Computed values

Q: What does r²SCAN+rVV10 give for CrSe2 in bilayer form (remark: this method failed a lab check: work of separation)?
A: The energy per unit area required to separate the layers is 0.438 J/m^2.

Task: estimate the r²SCAN+rVV10 with HSE06 band edges result for P4mm BaTiO3(100) on Cmc21 Cs2S3(010).
Answer: valence band discontinuity ΔEv (positive if higher in BaTiO3) -1.54 eV and conduction band discontinuity ΔEc (positive if higher in BaTiO3) -0.669 eV

Task: estimate the r2SCAN result for cubic KOs2O6 (#227).
Answer: total magnetic moment per atom 0.00 μ_B/atom

Q: What does r²SCAN+rVV10 with HSE06 band edges give for an α-Al(111) contact to orthorhombic K2PtS2(001) (remark: this method failed a lab check: a barrier's change between two metals on one substrate)?
A: The barrier height ΦBn is 1.85 eV and the barrier height ΦBp is 0.559 eV.

Task: estimate the HSE06 with spin–orbit coupling result for In0.3125Al0.3125Ga0.375As0.25Sb0.75/In0.875Al0.125As on InAs(110).
Answer: conduction band discontinuity ΔEc (positive if higher in In0.875Al0.125As) -0.800 eV, valence band discontinuity ΔEv (positive if higher in In0.3125Al0.3125Ga0.375As0.25Sb0.75) 0.486 eV, theoretical Eg(In0.3125Al0.3125Ga0.375As0.25Sb0.75) 0.771 eV and theoretical Eg(In0.875Al0.125As) 0.457 eV

Q: What does r²SCAN+rVV10 give for P21/m TaSe3(001) on Pnma SrCaSn(100)?
A: The shortest interfacial contact distance is 2.80 Å and the interface dipole is 3.34 eV.

Task: estimate the r2SCAN result for CoZr on an amorphous SiO2 substrate (remark: a learned potential made the glass).
Answer: EWF 3.42 eV, separated-electrode WF 3.18 eV and unrelaxed work of separation 2.06 J/m^2

Task: estimate the r²SCAN+rVV10 result for P63mc PbI2(0001) [4H polytype] on Pa-3 FeS2(100).
Answer: work per unit area to separate the interface into two free surfaces 0.289 J/m^2, shortest interfacial contact distance 3.49 Å and interface dipole -0.290 eV

Q: What does r²SCAN+rVV10 give for Fd-3m TiW(100) [bcc (100)] on I41/amd HfSiO4(110), fit 2?
A: The shortest interfacial contact distance is 2.06 Å and the interface dipole is -0.319 eV.

Q: What does r²SCAN+rVV10 with HSE06 band edges give for the cubic Ag3PO4(110)/cubic TiNiSn(110) interface?
A: The valence band discontinuity ΔEv (positive if higher in Ag3PO4) is -1.18 eV and the conduction band discontinuity ΔEc (positive if higher in Ag3PO4) is -0.00841 eV.

Q: What does r²SCAN+rVV10 give for Im-3m Nb(110) on Cmc21 BaMgF4(010) (remark: this method failed a lab check: work of separation)?
A: The work per unit area to separate the interface into two free surfaces is 0.619 J/m^2.

Q: What does r²SCAN+rVV10 with HSE06 band edges give for a hexagonal Cr2AlC(0001) contact to rhombohedral NiTiO3(0001) (remark: this method failed a lab check: a barrier's change between two metals on one substrate)?
A: The barrier height ΦBn is 0.652 eV and the barrier height ΦBp is 3.51 eV.

Q: What does a dielectric-dependent hybrid with spin–orbit coupling give for β-Al1.5Ga0.5O3/β-Al0.75Ga1.25O3 on β-Al1.5Ga0.5O3(001)?
A: The conduction band discontinuity ΔEc (positive if higher in β-Al0.75Ga1.25O3) is -0.744 eV, the theoretical Eg(β-Al1.5Ga0.5O3) is 7.04 eV and the theoretical Eg(β-Al0.75Ga1.25O3) is 6.11 eV.

Q: What does r²SCAN+rVV10 with HSE06 band edges give for a rutile IrO2(100) contact to orthorhombic InS(010) (remark: this method failed a lab check: a barrier's change between two metals on one substrate)?
A: The barrier height ΦBn is 1.41 eV and the barrier height ΦBp is 0.478 eV.

Q: What does r²SCAN+rVV10 give for a fcc Pt(100)/cubic RuS2(100) stack?
A: The shortest interfacial contact distance is 2.22 Å and the interface dipole is 0.986 eV.

Q: What does r2SCAN give for a (112)-oriented surface of tetragonal YCu6Ge2 (#123)?
A: The WF is 4.47 eV.

Task: estimate the r²SCAN+rVV10 with HSE06 band edges result for a cubic SrTl(111) contact to hexagonal Al5C3N(0001) (remark: this method failed a lab check: a barrier's change between two metals on one substrate).
Answer: barrier height ΦBn 0.633 eV and barrier height ΦBp 1.67 eV

Task: estimate the r²SCAN+rVV10 result for a hexagonal LiPd(0001)/hexagonal K3Sb(0001) stack (remark: this method failed a lab check: work of separation).
Answer: work per unit area to separate the interface into two free surfaces 0.828 J/m^2

Task: estimate the r²SCAN+rVV10 result for a hexagonal InGaO3(11-20)/cubic GaAs(110) stack.
Answer: work per unit area to separate the interface into two free surfaces 1.09 J/m^2, shortest interfacial contact distance 1.82 Å and interface dipole -0.910 eV

Task: estimate the r²SCAN+rVV10 result for HfS2 on Mo0.5W0.5Se2.
Answer: Eb 15.6 meV/Å^2, interlayer separation 3.45 Å and interface dipole 0.0612 eV

Q: What does r²SCAN+rVV10 give for an orthorhombic OsAs2(010)/tetragonal ZnCN2(110) stack, coincidence cell 2?
A: The work per unit area to separate the interface into two free surfaces is 0.559 J/m^2, the shortest interfacial contact distance is 1.98 Å and the interface dipole is -0.544 eV.

Task: estimate the r²SCAN+rVV10 result for an α-Al(111)/cubic LaB6(111) stack.
Answer: work per unit area to separate the interface into two free surfaces 1.37 J/m^2, shortest interfacial contact distance 2.26 Å and contact potential difference Φ(Al) − Φ(LaB6) 0.246 eV

Task: estimate the r²SCAN+rVV10 with HSE06 band edges result for the orthorhombic KCuO2(010)/tetragonal CuGaSe2(101) interface, coincidence cell 2.
Answer: valence band discontinuity ΔEv (positive if higher in KCuO2) 0.576 eV and conduction band discontinuity ΔEc (positive if higher in KCuO2) 2.16 eV

Q: What does r²SCAN+rVV10 give for Fm-3m NbN(100) on Fm-3m ThO2(110)?
A: The shortest interfacial contact distance is 1.98 Å and the interface dipole is 1.51 eV.